Simulation summary

Pt₂Pd₃Cu (space group P4/mmm, #123) by GGA-PBEsol -> density of states within about 0.2 eV of the Fermi level 1.518 states/eV per atom, shear modulus (Hill average) 66.61 GPa, Young's modulus (Hill average) 181.9 GPa, elastic constant C11 340.5 GPa, elastic constant C12 148.2 GPa, elastic constant C13 199.4 GPa
Y₄Ag₂ZnGa (space group R3̄m, #166) by r²SCAN -> density of states within about 0.2 eV of the Fermi level 0.643 states/eV per atom, shear modulus (Hill average) 32.25 GPa, Young's modulus (Hill average) 83.94 GPa, elastic constant C11 118.9 GPa, elastic constant C12 49.61 GPa, elastic constant C13 43.83 GPa
CoNi₂Ga (space group P4/mmm, #123) by r²SCAN+SOC -> density of states within about 0.2 eV of the Fermi level 0.586 states/eV per atom, largest spin moment on one atom 1.776 μB, largest orbital moment on one atom, in size 0.077 μB
WCo₄Al₃ (space group I4/mmm, #139) by r²SCAN+rVV10 -> density of states within about 0.2 eV of the Fermi level 0.281 states/eV per atom, spin polarisation near the Fermi level 83.35 %, largest spin moment on one atom 0.898 μB